With r2SCAN meta-GGA, we obtain for one fluorine atom introduced into the amorphous Al60Ti40 structure (averaged over cells) (remark: not checked against measurements; a learned potential made the glass) a zero-point vibrational correction to the heat of solution at the most favorable site, from F2 gas of 0.03 eV.
With r2SCAN meta-GGA, we obtain for one oxygen atom introduced into the amorphous TaB2 structure (averaged over cells) (remark: not checked against measurements; a most stable site has a host atom moved to another place, and a lower one may have been missed; a learned potential made the glass) a zero-point correction to the solution energy at the most stable site (from triplet O2 gas) of 0.05 eV.